Calculated properties

compound & symmetry & method & result \\
\hline
C6H4ClCu2N5 & Cc & HSE & calculated band gap 2.44 eV \\
Ca6N3IF2 & P-3m1 & r²SCAN shifted to the HSE06 gap & refractive index at 589 nm (across c) 2.23; refractive index at 589 nm (along c) 2.26 \\
C10H20I8S4 & P-1 & r²SCAN+rVV10 & electron mass (at 15° from the normal to the ab plane) 3.8 m_e; electron mass (at 20° from [1−10]) 8.9 m_e; electron mass (at 10° from [110]) 38 m_e \\
nickel palladium telluride Ni2PdTe4 & Fd-3m & r²SCAN & volume 23.0 Å³ per atom \\